{"compound": "free-standing HfO₂ slab (parent phase: tetragonal P42/nmc, orientation: (101), cation layers: 6)", "system": "indexed on a 3.6 × 3.6 × 5.2 Å cell, bare, doped with 2 Al for Hf and 1 O vacancy per 45 Å² cell, dopants in the outermost cation layer", "method": "r2SCAN on r2SCAN+rVV10 geometries", "remark": "the same calculation in r2SCAN+rVV10 missed its lab check; the doped film is only metastable; the doped film is only metastable with the dopants in the middle", "segregation energy E_seg relative to the slab centre (negative = favourable) [eV per Al]": -0.690}
{"compound": "a parallel bilayer of MoS2 in AbA BcB stacking", "system": "at -1% biaxial strain, sites lettered from the bottom, anions in capitals", "method": "HSE06 on r2SCAN+rVV10 geometries", "remark": "not checked against measurements", "valence band splitting at the K point (top two bands) [meV]": 51, "electrostatic potential offset Δφ of the upper layer relative to the lower (averaged over atomic positions) [mV]": -45.8}
{"compound": "amorphous In-Ga-Zn oxide (In:Ga:Zn = 2:2:1)", "system": "O atom (bonded to 3 In at 2.06 to 2.10 Å), defect-free, quenched sample 2", "method": "HSE06 on r2SCAN geometries", "remark": "such values missed their lab check; a learned potential made the glass", "¹⁷O C_Q [MHz]": 5.64}
{"compound": "amorphous TiO₂ film surface with an areal OH density of 4.1/nm²", "system": "reaction O-H* + HfCl4 → O-HfCl3* + HCl at a full inhibitor layer of trimethoxy(propyl)silane (bound by Si(nPr)(OMe)3 + H* → SiC5H13O2* + CH4O; 2.0 per nm²), 1.46 nm² cell, gas at 10 Pa", "method": "transition-state theory on optB88-vdW//r2SCAN+rVV10", "remark": "not checked against measurements; from a constrained structure, not a true saddle; one patch of a glass that a learned potential made; the rate leaves out the wait in a deeper state, so may be far too fast; the top may be a constrained point on the way into the layer; with estimated vibrations", "log10 of the net rate per site in s⁻¹ at 150 °C, ignoring competing reactions": 2.7, "log10 of the net rate per site in s⁻¹ at 250 °C, ignoring competing reactions": 3.5, "log10 of the net rate per site in s⁻¹ at 350 °C, ignoring competing reactions": 2.8}
{"compound": "N adsorbed on clean Ru(0001), coverage 4.0 nm⁻²", "system": "reaction 1/2 N2(g) → N(surface), 0.76 nm² cell", "method": "RPBE//r2SCAN+rVV10", "remark": "r2SCAN+rVV10 missed its lab check", "mean ΔE_rxn from zero up to this coverage [eV]": -0.63, "coverage-averaged reaction energy, 1.3 nm⁻² → this coverage [eV]": -0.55}
{"compound": "NiAl", "space_group": "Pm-3m", "system": "free-standing 0.72 nm thick (100) film, 5 atomic layers, both faces Al-terminated, with 6.1 N atoms/nm² adsorbed in an ordered layer on the top face", "method": "PBEsol on rescaled r2SCAN geometries", "remark": "this method missed its lab check on elements' work functions", "(Φ_top + Φ_bottom)/2 [eV]": 4.15}
{"compound": "the aqueous oxidation of the Ge-Ge bond of GeH2F-GeH3 (a cluster model of germanium) by peracetic acid", "system": "3 further explicit waters, etchant at 1 mol/L, multistep oxidation", "method": "ωB97M-V/SMD//B3LYP-D4", "remark": "this method missed its lab check; probably too high, as this functional overestimates saddles with a long O-O bond", "relative Gibbs energy of TS2 at 25 °C (forming Ge–O, breaking Ge–Ge and O–O, 2 H transfers, separated reactants = 0) [kJ mol⁻¹]": 127.5}
{"compound": "Ga", "space_group": "Cmcm", "system": "(001) top surface, current along [100], single crystal with fully diffuse surfaces", "method": "r2SCAN + a Boltzmann size-effect model", "remark": "not checked against measurements; the lattice has imaginary phonons at 295 K in one or more functionals", "electrical resistivity at T = 295 K for a square cross-section interconnect line with 5 nm width [μΩ-cm]": 23.7, "electrical resistivity at T = 295 K for a square cross-section interconnect line with 10 nm width [μΩ-cm]": 18.2, "electrical resistivity at T = 295 K for a square cross-section interconnect line with 20 nm width [μΩ-cm]": 15.3}
{"compound": "the gas-phase reaction AsHCl2 → AsCl2 + H", "method": "a collision-limit estimate on CCSD(T)//PBE0-D3(BJ)", "remark": "not checked against measurements", "upper-bound log10 k(p→∞) at 200 °C, with k in s⁻¹": -13.9, "upper-bound log10 k(p→∞) at 300 °C, with k in s⁻¹": -8.6, "upper-bound log10 k(p→∞) at 400 °C, with k in s⁻¹": -4.9}
{"compound": "Ir (iridium)", "space_group": "Fm3̄m", "system": "cleavage on the (111) plane, cut between atomic planes 2.22 Å apart", "method": "PBEsol on rescaled r2SCAN geometries", "remark": "not checked against measurements", "ideal work of separation to form two surfaces relaxed with (1×1) periodicity [J m⁻²]": 5.34, "rigid decohesion energy (sum over both surfaces, no relaxation) [J m⁻²]": 5.42, "maximum traction under rigid separation (estimated at the r2SCAN peak-traction opening) [GPa]": 45.1}
{"compound": "atomic F adlayer on Si-terminated Mo₅Si₃(110)", "system": "1.01 nm² cell", "method": "RPBE//rev-vdW-DF2", "remark": "not checked against measurements; the surface itself rearranges; at best metastable in rev-vdW-DF2; may be far too high, as forms that rebuild the surface were set aside", "E_f per adsorbate at 17.9 nm⁻² (average, referenced to F₂(g)) [eV]": -3.06}
{"compound": "antipolar orthorhombic (Pbca) HfO2 with Al on 12.5% of the cation sites and F on 6.25% of the anion sites", "system": "stress-free, one quasi-random Hf28Al4O60F4 cell", "method": "HSE06 on r2SCAN+rVV10 geometries", "remark": "not checked against measurements; a more distorted form of the stress-free polar phase is lower", "total energy relative to the ferroelectric orthorhombic phase (Pca21) [meV per formula unit]": 2.2}
{"compound": "gas-phase dissociation SnH3(iPr)⁺ (in loosely held pieces) → SnH2(iPr) + H⁺", "method": "ωB97M-V//ωB97X-D3(BJ)", "remark": "not checked against measurements", "dissociation energy at 0 K [eV]": 8.32}
{"compound": "elementary step TaF* + H* → Ta* + HF* on TaSi₂(101̄2) with Si termination", "method": "optB88-vdW//rev-vdW-DF2", "remark": "the same calculation in rev-vdW-DF2 missed its lab check; only an estimate, as no saddle converged; the top lies below the separated reactants or products", "reaction barrier referenced to the separately adsorbed reactants [eV]": 2.60}
{"compound": "amorphous In-Ga-Zn-O (In:Ga:Zn = 5:1:6)", "system": "Zn atom (bonded to 5 O; 3.85 Å from the defect) at an O vacancy (charge +2; the missing O was bonded to 2 In and 1 Ga; nearest metals In at 2.2 Å, Ga at 2.5 Å, Zn at 3.2 Å, Zn at 3.3 Å and In at 3.3 Å)", "method": "HSE06 on r2SCAN geometries", "remark": "such values missed their lab check; a learned potential made the glass; includes a lasting rearrangement of the glass", "electric quadrupole interaction constant C_Q(⁶⁷Zn) [MHz]": 16.4}
{"compound": "amorphous SiO2 with 4.1 OH per nm²", "system": "N atom (in a molecule with no bond to the surface; bonded to C and N; accepting an H bond from O) of intact adsorbed 1,2,4-triazole, coverage 0.69 per nm²", "method": "HSE06 ΔSCF on r2SCAN+rVV10 geometries", "remark": "not checked against measurements; one small patch, and a learned potential made the glass; the surface is metastable, as it has a lower form", "core-level N 1s binding-energy shift (relative to N bonded to C and N in gaseous triazole) [eV]": 0.16}
{"compound": "gas-phase dissociative ionization e⁻ + ZnEtI → ZnI⁺ + C2H5 + 2 e⁻", "method": "r2SCAN-D4//ωB97X-D3(BJ)", "remark": "not checked against measurements", "thermodynamic energy threshold E_thr at 0 K [eV]": 11.09}
{"compound": "P42/nmc tetragonal ZrO₂:(La,F), La on 3.12% of cation sites, F on 1.56% of anion sites", "system": "stress-free, one quasi-random Zr31LaO63F cell", "method": "HSE06", "remark": "not checked against measurements", "shortest axis of the pseudocubic unit cell [Å]": 5.097, "middle pseudocubic lattice parameter [Å]": 5.099, "longest pseudocubic lattice parameter [Å]": 5.226}
{"compound": "adsorbed tantalum cluster of 4 atoms on clean TiC(100)", "system": "lowest flat-lying form", "method": "r2SCAN+rVV10", "r_min(Ta-Ta) within the cluster [Å]": 2.58, "d_min(C_surf) [Å]": 1.99, "cluster charge by Bader (QTAIM) partitioning [e]": 1.39, "sum of the Hirshfeld spin moments of the cluster atoms [μ_B]": 0.0, "binding energy of the cluster to the surface, relative to the free cluster in the same frozen geometry (positive if bound) [eV]": 13.47}
{"compound": "cubic boron arsenide", "system": "zirconium-on-boron substitution, charge +1, Zr relaxed off the site, no free-carrier scattering, 1e20 defects/cm³", "method": "HSE06 (partly with r2SCAN force constants) + T-matrix and Boltzmann transport", "remark": "the same calculation in r2SCAN missed its lab check on dopants that give free carriers; from a small supercell, whose images affect the defect strongly", "κph at T = 200 K [W m-1 K-1]": 143, "κph at T = 400 K [W m-1 K-1]": 86.2, "κph at T = 600 K [W m-1 K-1]": 68.9}
{"compound": "the reaction CuO(acac)* → CuO* + acac* on Cu(111)", "system": "acac: acetylacetonate", "method": "r2SCAN+rVV10//rev-vdW-DF2", "remark": "this method puts whole depositions too far uphill", "ΔE of reaction with adsorbates at infinite separation [eV]": 0.87}
{"compound": "gaseous HfCl(OMe)3", "system": "name: chlorotrimethoxohafnium", "method": "ωB97M-V without VV10//ωB97X-D3(BJ)", "remark": "not checked against measurements", "mean static electronic polarizability ⟨α⟩ [Å3]": 16.0}
{"compound": "hydroxylated α-Al₂O₃(0001) (15.3 bridging OH/nm²)", "system": "ordered monolayer of the aminosilane C10H17NSi (O-H* + R-SiMe2(NMe2) → O-SiMe2R* + HNMe2, R = phenyl)", "method": "optB88-vdW on rev-vdW-DF2 geometries", "remark": "this kind of calculation missed its lab check; at one density or more, includes a rearrangement of the surface", "surface coverage that minimizes the energy per molecule (out of 2.04, 2.56 and 3.41) [molecules/nm²]": 2.04}
{"compound": "TiSi₂ (titanium disilicide)", "space_group": "Fddd", "system": "interstitial gallium", "method": "PBEsol on r2SCAN geometries", "remark": "not checked against measurements; it pushes an atom of Si off its site", "dissolution energy of Ga, referenced to bulk Ga [eV]": 2.88}